DFT results

Task: estimate the PBEsol at r²SCAN's lattice result for the (S_O–O_i) defect complex in monoclinic Ga2O3 (defect charge 0, O site with coordination number 3, local symmetry Cs).
Answer: bond length O-S (at the defect) 1.556 Å

Task: estimate the r²SCAN+rVV10 result for an O atom (bonded to S, and to 2 Mo of the surface; one of 2 alike) of intact adsorbed SO2 on adsorbate-free Mo (110) facet (at a coverage of 0.89/nm²) (remark: at best metastable, as a reacted form is lower).
Answer: bond length O-S 1.66 Å, shortest bond length O-Mo (to the surface) 2.11 Å, longest bond length O-Mo (to the surface) 2.28 Å and height above the adsorbate-free surface's top heavy atom 1.8 Å